Calculated properties

Formula & Symmetry & Case & Theory & Result \\
\hline
GaIn$_{2}$LuO$_{6}$ & P$\bar{6}$m2 & - & r2SCAN & formation enthalpy -2.30 eV per atom \\
SiSSe & C2/m & (001) in-plane biaxial strain of -4.5%, no out-of-plane cell relaxation & DD-r²SCANH & computed bandgap 4.06 eV \\
Al$_{2}$PSbO$_{8}$ & Cmmm & - & PBEsol & hole effective mass (harmonic mean over directions) 1.405 m₀; Voigt–Reuss–Hill shear modulus 148.6 GPa; aggregate Young's modulus Y (VRH) 367.3 GPa; Poisson's ratio ν$_{H}$ in the Hill approximation 0.236; longitudinal sound velocity v$_{l}$ (polycrystalline) 9.211 km s⁻¹ \\
HfAl2Mn3 & P4/mmm & +5.4% shear strain between [100] and [001] & MACE-MPA-0 (machine-learned potential) & lowest zone-center optical phonon frequency (negative if imaginary) 105.8 cm⁻¹ \\